First-principles data

According to r²SCAN molecular dynamics, the recoil ejection of ZnCl from the surface of initially bare wurtzite ZnO(10-10), then modified (O replaced by 2 Cl: 1.5 per nm²) (kick along the outward normal to the group ZnCl as a whole with ligands that it shared with its neighbours, which has 2 Zn-O, 1 Zn-Cl and 2 Cl-Zn bonds to the surface and whose Zn lies 2.85 Å below the highest atom, 1.34 nm² cell at 0 K, one trajectory after a recoil of 6.541 eV, the departing fragment being the kicked atoms with any ligands that hung on them, less any that have broken away) has a magnetic moment within the departing fragment's atomic spheres (at 165.17 fs) of 0.00 μB, a magnetic moment within the departing fragment's atomic spheres (at 207.17 fs) of 0.00 μB and a magnetic moment within the departing fragment's atomic spheres (at 264.17 fs) of 0.00 μB.

At the r²SCAN molecular dynamics level, the recoil ejection of HfF from the surface of (-111) surface of monoclinic HfO2, originally clean, then F-substituted (O replaced by 2 F, 0.8 per nm²) (outward-normal kick to the whole HfF group incl. shared ligands, 5 Hf-O, 1 Hf-F and 1 F-Hf bonds to the surface, Hf 1.23 Å below the highest atom, 1.31 nm² cell, 0 K, one trajectory, 19.28 eV recoil, departing fragment = kicked atoms plus ligands that stayed on them, minus any that broke away) (remark: may be off, as the trajectory didn't conserve energy well) shows a magnetic moment within the departing fragment's atomic spheres (at 13.57 fs) of 0.00 μB, a magnetic moment within the departing fragment's atomic spheres (at 24.88 fs) of 0.00 μB, a magnetic moment within the departing fragment's atomic spheres (at 39.9 fs) of 0.00 μB, a magnetic moment within the departing fragment's atomic spheres (at 56.87 fs) of 0.00 μB, a magnetic moment within the departing fragment's atomic spheres (at 79.72 fs) of 0.00 μB and a magnetic moment within the departing fragment's atomic spheres (at 109.13 fs) of 0.00 μB.

According to r²SCAN molecular dynamics, the recoil ejection of TiO from the surface of initially bare TiN(100), with N replaced by O at 11.2 per nm² (kick along the outward normal to the group TiO as a whole with ligands that it shared with its neighbours, which has 4 Ti-O and 3 O-Ti bonds to the surface and whose Ti lies 0.88 Å below the highest atom, 0.71 nm² cell at 0 K, one trajectory after a recoil of 7.328 eV, the departing fragment being the kicked atoms with any ligands that hung on them, less any that have broken away) has a magnetic moment within the departing fragment's atomic spheres (at 175.71 fs) of 2.51 μB and a magnetic moment within the departing fragment's atomic spheres (at 178.51 fs) of 2.51 μB.

At the r²SCAN molecular dynamics level, the recoil ejection of WH from the surface of clean W(110) + 1.2 H/nm² (WH with its shared ligands kicked outward normal to the surface, its W bonded to 10 surface W atoms and its H atoms making 2 bonds to surface W, W 1.10 Å under the uppermost atom, 0.85 nm², 0 K, one run at 10.74 eV recoil, fragment being the kicked atoms carrying any ligands that held on, minus any that split away) shows a magnetic moment within the departing fragment's atomic spheres (at 16.19 fs) of 0.00 μB, a magnetic moment within the departing fragment's atomic spheres (at 33.79 fs) of 1.54 μB, a magnetic moment within the departing fragment's atomic spheres (at 51.39 fs) of 2.26 μB, a magnetic moment within the departing fragment's atomic spheres (at 73.39 fs) of 3.38 μB, a magnetic moment within the departing fragment's atomic spheres (at 99.39 fs) of 3.91 μB and a magnetic moment within the departing fragment's atomic spheres (at 131.92 fs) of 4.19 μB.

According to r²SCAN molecular dynamics, the recoil ejection of AlCl2 from the surface of initially bare Al(111), then modified (added Cl: 7.3 per nm²) (kick along the outward normal to the group AlCl2 as a whole, which has 2 Al-Cl bonds to the surface and whose Al lies 2.07 Å below the highest atom, 0.83 nm² cell at 0 K, one trajectory after a recoil of 6.847 eV, the departing fragment being the kicked atoms with any ligands that hung on them, less any that have broken away) (remark: the fragment may still share charge with the slab where its flight was stopped) has a magnetic moment within the departing fragment's atomic spheres (at 14.95 fs) of 0.00 μB, a magnetic moment within the departing fragment's atomic spheres (at 29.46 fs) of 0.00 μB, a magnetic moment within the departing fragment's atomic spheres (at 48.85 fs) of 0.00 μB, a magnetic moment within the departing fragment's atomic spheres (at 71.98 fs) of 0.00 μB and a magnetic moment within the departing fragment's atomic spheres (at 113.08 fs) of 0.00 μB.

According to r²SCAN molecular dynamics, the recoil ejection of Si(OH)2 from the surface of α-quartz SiO2(0001) hydroxylated with 9.7 geminal silanols per nm² (one trajectory at 0 K in a 1.44 nm² cell, Si(OH)2 recoiling as a unit along the outward normal with 17.04 eV, with 2 Si-O bonds to the surface and Si 1.00 Å under the highest atom, departing fragment: kicked atoms with clinging ligands, less any broken away) (remark: may be off, as the trajectory didn't conserve energy well) has a magnetic moment within the departing fragment's atomic spheres (at 183.05 fs) of 0.00 μB, a magnetic moment within the departing fragment's atomic spheres (at 254.7 fs) of 0.00 μB and a magnetic moment within the departing fragment's atomic spheres (at 310.47 fs) of 0.00 μB.

According to r²SCAN molecular dynamics, the recoil ejection of SiCl3 from the surface of bare buckled-dimer Si(100)-p(2×2) + Cl (13.5 nm⁻²) (kick along the outward normal to the group SiCl3 as a whole, which has 1 Si-Si bond to the surface and whose Si lies 1.88 Å below the highest atom, 1.18 nm² cell at 0 K, one trajectory after a recoil of 3.445 eV, the departing fragment being the kicked atoms with any ligands that hung on them, less any that have broken away) (remark: may be off, as the trajectory didn't conserve energy well) has a magnetic moment within the departing fragment's atomic spheres (at 532.43 fs) of 0.11 μB, a magnetic moment within the departing fragment's atomic spheres (at 774.89 fs) of 0.08 μB and a magnetic moment within the departing fragment's atomic spheres (at 890.15 fs) of 0.09 μB.

According to r²SCAN molecular dynamics, the recoil ejection of GeF from the surface of fluorinated rutile GeO2(110), with 5.6 terminal F and 5.6 bridging F per nm² (outward-normal kick to the whole GeF group incl. shared ligands, 4 Ge-O, 1 Ge-F and 1 F-Ge bonds to the surface, Ge 1.96 Å below the highest atom, 1.07 nm² cell, 0 K, one trajectory, 18.0 eV recoil, departing fragment = kicked atoms plus ligands that stayed on them, minus any that broke away) has a magnetic moment within the departing fragment's atomic spheres (at 101.33 fs) of 0.16 μB.

At the r²SCAN molecular dynamics level, the recoil ejection of MoO4 from the surface of monolayer of MoS2, then modified (S replaced by 2 O: 11.5 per nm²) (kick along the outward normal to the group MoO4 as a whole with ligands that it shared with its neighbours, which has 2 Mo-O and 3 O-Mo bonds to the surface and whose Mo lies 1.85 Å below the highest atom, 1.40 nm² cell at 0 K, one trajectory after a recoil of 24.06 eV, the departing fragment being the kicked atoms with any ligands that hung on them, less any that have broken away) shows a magnetic moment within the departing fragment's atomic spheres (at 190.41 fs) of 0.23 μB and a magnetic moment within the departing fragment's atomic spheres (at 215.84 fs) of 0.44 μB.

According to r²SCAN molecular dynamics, the recoil ejection of ZnF from the surface of reconstructed OH-terminated amorphous InGaZnO4 after addition of HF at 5.2 per nm² (outward-normal kick to the whole ZnF group incl. shared ligands, 3 Zn-O, 1 Zn-F and 1 F-Zn bonds to the surface, Zn 3.80 Å below the highest atom, 1.16 nm² cell, 0 K, one trajectory, 10.98 eV recoil, departing fragment = kicked atoms plus ligands that stayed on them, minus any that broke away) (remark: may be off, as the trajectory didn't conserve energy well; a learned potential made the glass) has a magnetic moment within the departing fragment's atomic spheres (at 101.79 fs) of 0.00 μB, a magnetic moment within the departing fragment's atomic spheres (at 124.11 fs) of 0.00 μB, a magnetic moment within the departing fragment's atomic spheres (at 148.11 fs) of 0.00 μB, a magnetic moment within the departing fragment's atomic spheres (at 179.61 fs) of 0.00 μB, a magnetic moment within the departing fragment's atomic spheres (at 212.39 fs) of 0.00 μB and a magnetic moment within the departing fragment's atomic spheres (at 263.39 fs) of 0.00 μB.